Simulation summary

PBEsol run on ScMo5 (C2/m, no. 12), biaxially strained by +1.5% in the (001) plane finished: D(E) averaged from about 0.2 eV below to about 0.2 eV above E_F = 0.675 states/eV per atom, energy relative to the unstrained structure = 8.818 meV/atom, mean in-plane stress (negative in compression) = 5.758 GPa
r2SCAN run on SrSnS3 (Pnma, no. 62), cell parameters taken from CaSnS3 finished: average nearest-neighbor distance = 2.596 Å, mean bond length between the Sr site and its 6 nearest neighbours = 2.971 Å
PBEsol run on TiMoPtAl3 (Amm2, no. 38) finished: average volume per atom = 14.9 Å³ per atom
GFN1-xTB (tight binding) run on InAlPAs (Pmm2), +1.5% uniaxial strain along [001], other dimensions held finished: lowest optical phonon frequency at Γ (imaginary shown as negative) = 19.67 1/cm
rSCAN run on GaAlPAs (R3m), -2% uniaxial strain along [0001] finished: energy relative to the unstrained structure = 4.208 meV/atom, σ_uniaxial (tensile > 0) = -3.097 GPa
r2SCAN run on InGaAl2P4 (Cm, no. 8), biaxially strained by -4.5% in the (001) plane finished: energy relative to the unstrained structure = 44.19 meV/atom, mean in-plane stress (negative in compression) = -7.521 GPa
r²SCAN+SOC run on SrMn2Sb2 (P-3m1), +2% biaxial strain in the (0001) plane (remark: not the ground state) finished: D(E) averaged from about 0.2 eV below to about 0.2 eV above E_F = 0.516 states/eV per atom, maximum spin magnetic moment on a single atom = 4.135 μB, maximum magnitude of the site-projected orbital moment = 0.019 μB
PBEsol+D3(BJ) run on CuAgSi2N2O2 (Pm, no. 6) finished: directionally averaged hole effective mass (harmonic mean) = 0.671 m0
MACE-MPA-0 (machine-learned potential) run on TlNaCdO2 (C2/m, no. 12) finished: lowest optical phonon frequency at Γ (imaginary shown as negative) = 33.93 1/cm
LDA run on NbSn3S8 (P-3m1, no. 164) (remark: doubtful: it relaxed to a cell whose proportions differ from the given one's by over 8%) finished: lowest optical phonon frequency at Γ (imaginary shown as negative) = -59.20 1/cm
r²SCAN+D3(BJ)+SOC run on TaPt2S3TeSe2 (Cm) (remark: doubtful: it includes the strain energy of another functional's geometry) finished: formation energy from the elements = -0.60 eV/atom
PBEsol run on RbCu2VS4 (Ama2, no. 40), +2.25% [100]/[010] shear strain finished: lowest optical phonon frequency at Γ (imaginary shown as negative) = 47.22 1/cm